## K₂NaScF₆, (100)-oriented film, about 12 Å thick, with Br for the outermost F
PBEsol results
E_vac − E_CBM: 3.36 eV

## monoclinic BiBr₃ in P2₁/c, no. 14, isolated sheet, 1 layer
PBE0@PBE results
E_vac − E_CBM: 3.62 eV